Simulation summary

Ag (11-20) in R-3m, 7.2 Å film
functional: DFT-r2SCAN
specific surface energy: 1.03 J m⁻²
expt.: Ag (Fm-3m): mean surface energy = 1.14 J/m²

Re3Ni in P63/mmc, (0001) surface, 4.4 Å film
functional: DFT-PBE
specific surface energy: 2.75 J m⁻²

Ga4Na (100) in I4/mmm, 8.4 Å film
functional: DFT-r2SCAN
specific surface energy: 0.67 J m⁻²

IrSi2Ti (010) in Pmc21, 9.3 Å film
functional: PET-OMat-S (machine-learned potential)
specific surface energy: 1.45 J m⁻²

fluorite-type CoSi2 (111), 12.2 Å film
functional: PET-OMat-S (machine-learned potential)
specific surface energy: 1.28 J m⁻²

GaMnNi2 (100) in I4/mmm, 7.6 Å film
functional: MACE-MPA-0 (machine-learned potential)
specific surface energy: 1.79 J m⁻²

HfTiSe4 in I41/amd, (110) surface, 9.3 Å film
functional: DFT (LDA)
remark: doubtful: it includes the strain energy of another functional's geometry
specific surface energy: 0.36 J m⁻²

L10 CuNi (110), 5.2 Å film
functional: MACE-MPA-0 (machine-learned potential)
specific surface energy: 1.77 J m⁻²